Calculated properties

Compound & Symmetry & Case & Theory & Remark & Defect formation enthalpy ΔHf [eV] \\
\hline
Sn2Si4CGe5 & P1 & neutral missing Ge atom (v_Ge) (site 2 of 5), 24-atom cell, from the pure elements & DFT (PBE) & doubtful & 1.20 \\
Al2PAs & Pm & neutral missing P atom (v_P) (site 1 of 3), 24-atom cell, from the pure elements & DFT (PBE) & - & 4.02 \\
NiCu3Al4 & Pmmm & neutral missing Cu atom (v_Cu) (8-fold site), 32-atom cell, from the pure elements & DFT (PBEsol) & - & 0.19 \\
Ta2Nb2CuAgAl10 & I4/mmm & neutral Al on the Nb site (Al_Nb), 32-atom cell, from the pure elements & WC & doubtful: it includes the strain energy of another functional's geometry & 1.02 \\
ruthenium & - & neutral interstitial O (O_i), 36-atom cell, from the pure elements & PW91 & doubtful: it includes the strain energy of another functional's geometry & 1.81 \\
WMo3N4 & P-6m2 & neutral N vacancy (next to 6 Mo), 32-atom cell, from the pure elements & DFT-LDA & - & 2.18 \\
RbBe2BO3F2 & R32 & neutral missing F atom (v_F), 36-atom cell, from the pure elements & AM05 & doubtful: it includes the strain energy of another functional's geometry & 6.64 \\
Ti2SiGe & Pmmm & neutral missing Ge atom (v_Ge), 32-atom cell, from the pure elements & DFT (PBE) & - & 2.03 \\
In2Ga4N3As3 & P3m1 & neutral As on the In site (As_In) (3-fold site), 36-atom cell, from the pure elements & MACE-MPA-0 (machine-learned potential) & - & 1.70 \\
LaScH4 & R-3m & neutral missing H atom (v_H) (4-fold site), 24-atom cell, from the pure elements & DFT (PBE) & - & 1.24 \\
Nb8As3P5 & Cm & neutral As interstitial, 32-atom cell, from the pure elements & r2SCAN meta-GGA & - & 4.41 \\
TiMoS2Se2 & P-6m2 & neutral Mo on the Ti site (Mo_Ti), 24-atom cell, from the pure elements & DFT-LDA & doubtful: it includes the strain energy of another functional's geometry & 1.65 \\
hexagonal sodium bismuthide & P63/mmc & neutral native Bi interstitial (Bi_i), 24-atom cell, Bi-rich & r2SCAN+D4 & doubtful: it includes the strain energy of another functional's geometry & 0.60 \\
InScN2 & Cm & neutral missing N atom (v_N) (site 3 of 6), 36-atom cell, from the pure elements & r2SCAN+D3(BJ)-ATM & doubtful: it includes the strain energy of another functional's geometry & 2.78 \\
iridium oxide & P42/mnm & neutral native O interstitial (O_i), 24-atom cell, O-rich & LAK & doubtful: it includes the strain energy of another functional's geometry & 3.83 \\
Ta & Im-3m & neutral H interstitial, 32-atom cell, from the pure elements & SevenNet-0 (machine-learned potential) & - & -0.43 \\
Ta3NbC4 & Pmmm & neutral Nb on the Ta site (Nb_Ta) (site 1 of 2), 32-atom cell, from the pure elements & DFT (PBEsol) & - & 0.04 \\
Ti2Pt2GeSi & R3m & neutral missing Ti atom (v_Ti) (site 1 of 2), 24-atom cell, from the pure elements & DFT (PBEsol) & - & 4.51 \\
Sc5AlN6 & P2/m & neutral missing N atom (v_N) (site 3 of 4), 24-atom cell, from the pure elements & DFT (PBE) & doubtful: it includes the strain energy of another functional's geometry & 3.39 \\
Cd2ZnS3 & Imm2 & neutral missing Cd atom (v_Cd), 30-atom cell, from the pure elements & PET-OMat-S (machine-learned potential) & - & 3.92 \\
indium antimonide & - & neutral interstitial O (O_i), 32-atom cell, Sb-rich & DFT-LDA & - & -1.36 \\
ScGe2SbTe5 & P3m1 & neutral Te-on-Sb antisite, 36-atom cell, from the pure elements & DFT-LDA & doubtful: it includes the strain energy of another functional's geometry & 1.09 \\
Ga6P5As & P3m1 & neutral As-on-P antisite (site 2 of 5), 36-atom cell, from the pure elements & MACE-MPA-0 (machine-learned potential) & - & 0.13 \\
selenium & P3121 & neutral interstitial F (F_i), 27-atom cell, from the pure elements & PBE+D3(BJ) & - & -0.59 \\
copper & - & neutral interstitial N (N_i), 27-atom cell, from the pure elements & DFT (PBEsol) & - & 2.06 \\
δ3-molybdenum mononitride & - & neutral interstitial H (H_i), 32-atom cell, N-rich & r2SCAN meta-GGA & doubtful: it includes the strain energy of another functional's geometry & 2.26 \\
Zn3SiGe2N6 & C2/m & neutral Zn vacancy (site 2 of 2), 36-atom cell, from the pure elements & DFT (PBEsol) & doubtful & 2.05 \\
TiSi2O6 & C222 & neutral Si on the Ti site (Si_Ti), 36-atom cell, from the pure elements & SevenNet-0 (machine-learned potential) & - & 1.06 \\
MoRuP & P31m & neutral missing P atom (v_P) (9-fold site), 27-atom cell, from the pure elements & PET-OMat-S (machine-learned potential) & - & 3.87 \\
Mg4ZrSnSi2N8 & P1 & neutral Sn on the Si site (Sn_Si) (site 2 of 2), 32-atom cell, from the pure elements & DFT (PBE) & - & 3.70 \\
HfZrN2 & P4/mmm & neutral missing N atom (v_N) (next to 4 Hf and 2 Zr), under +1% of biaxial strain in the (001) plane, 32-atom cell, from the pure elements & MACE-MPA-0 (machine-learned potential) & - & 3.11 \\
Ag10Cu2Sn3Sb & Pm & neutral Ag vacancy (site 6 of 10), 32-atom cell, from the pure elements & PET-OMAD-S (machine-learned potential) & - & 0.38 \\